Simulation summary

trigonal NbYBe2Si2 (P-3m1), (11-20) face, 3.7 Å film / DFT-PBE / work function φ: 4.06 eV
SiGe (P-6m2) / DFT-PBE / computed largest gap near EF: 0.451 eV / computed gap between the highest occupied and lowest unoccupied levels: 0.451 eV [expt.: Si0.5Ge0.5 (alloy, amorphous): optical gap = 1.43 eV (film, hydrogenated a-Si,Ge:H, about 50 at.% Ge, magnetron sputtered, Tauc plot)]
trigonal ordered ZnSe0.5Te0.5 (P3m1), (11-20) face, 8.4 Å film / HSE06@PBE / E_vac − E_CBM: 3.30 eV
rhombohedral ordered ZnS0.5Se0.5 (R3m), (11-20) face, 3.9 Å film / PET-MAD-S 1.6 (machine-learned potential) / E_surf: 0.39 J m⁻²